Computed values

We ran r2SCAN meta-GGA on Sc$_2$Ni$_3$Si (P6$_3$/mmc) and found that its cell volume per atom is 13.7 Å³/atom.

When NiPtCu$_{12}$ (P$\bar{1}$) is calculated with DFT (PBEsol), the cell volume per atom is 11.6 Å³/atom.